Relaxed structures from a DFT study of the aqueous cleavage of the Ge-O bond of GeH(GeH3)2-OH (a cluster model of germanium) by F⁻; 3 further explicit waters

They can include metastable forms and fragments. Learned potentials proposed many of the starting structures.

The reactants' complex (1 F, 3 Ge, 14 H and 4 O atoms, charge -1, singlet), relaxed in B3LYP-D4 in a continuum of water:
22
pbc="F F F"
Ge -1.485 0.772 -1.297
Ge -1.213 0.313 1.089
Ge -1.819 -1.967 1.732
O 0.518 0.648 1.582
F 2.217 -0.533 0.029
O 1.361 3.052 0.438
O 1.119 -2.619 -1.048
O 2.305 1.412 -1.67
H -1.246 2.263 -1.61
H -0.498 -0.069 -2.129
H -2.921 0.407 -1.73
H -1.996 1.333 1.947
H -3.355 -2.101 1.799
H -1.232 -2.319 3.115
H -1.3 -3.001 0.711
H 1.166 0.146 1.007
H 1.711 2.619 -0.371
H 1.019 2.285 0.952
H 1.533 -1.815 -0.626
H 0.268 -2.718 -0.597
H 2.282 0.629 -1.046
H 1.567 1.262 -2.279

The products' complex (1 F, 3 Ge, 14 H and 4 O atoms, charge -1, singlet), relaxed in B3LYP-D4 in a continuum of water:
22
pbc="F F F"
Ge 1.819 -1.395 -1.649
Ge -0.356 -1.268 -0.557
Ge -2.252 -0.33 -1.759
O 0.181 1.219 -0.417
F -0.816 -3.088 -0.569
O 0.38 1.603 2.1
O 2.378 -0.088 2.297
O -2.219 1.194 2.192
H 1.875 -0.399 -2.823
H 2.065 -2.819 -2.19
H 2.949 -1.041 -0.66
H -0.353 -1.086 0.969
H -3.057 0.623 -0.851
H -1.756 0.465 -2.983
H -3.196 -1.45 -2.249
H 1.009 1.492 -0.839
H 0.626 2.515 2.308
H 0.301 1.423 0.59
H 1.62 0.58 2.23
H 2.461 -0.453 1.403
H -1.223 1.37 2.173
H -2.436 0.934 1.284

An intermediate (1 F, 3 Ge, 14 H and 4 O atoms, charge -1, singlet), relaxed in B3LYP-D4 in a continuum of water:
22
pbc="F F F"
Ge -1.944 -2.683 -0.455
Ge -0.821 -0.582 0.037
Ge 0.096 0.635 -1.859
O -2.271 0.57 0.556
F 1.07 -1.887 -0.401
O 2.862 -0.486 0.731
O 1.904 2.002 1.38
O -0.816 2.794 1.337
H -1.591 -3.16 -1.881
H -1.516 -3.792 0.531
H -3.483 -2.546 -0.373
H -0.129 -0.475 1.404
H 1.546 1.102 -1.62
H 0.097 -0.272 -3.11
H -0.754 1.885 -2.192
H -2.851 0.756 -0.198
H 2.219 1.093 1.138
H 2.163 -1.069 0.292
H 0.103 2.449 1.323
H 3.122 -0.959 1.535
H -1.379 2.034 1.051
H 2.373 2.593 0.772

An intermediate (1 F, 3 Ge, 14 H and 4 O atoms, charge -1, singlet), relaxed in B3LYP-D4 in a continuum of water:
22
pbc="F F F"
Ge 2.274 0.788 1.432
Ge 1.847 -0.726 -0.427
Ge -0.172 -2.078 -0.619
O 0.614 1.047 -1.398
F 2.954 -2.117 0.278
O -1.332 0.529 2.332
O -3.369 0.175 -1.319
O -1.477 1.525 -0.093
H 1.476 2.1 1.339
H 1.926 0.079 2.757
H 3.781 1.129 1.461
H 2.68 -0.539 -1.709
H -1.105 -1.851 0.585
H -0.945 -1.729 -1.907
H 0.205 -3.576 -0.662
H 0.319 0.778 -2.28
H -0.807 -0.277 2.219
H -1.381 0.925 1.401
H -0.27 1.269 -0.86
H -2.922 -0.639 -1.595
H -1.65 2.477 -0.084
H -2.647 0.71 -0.851
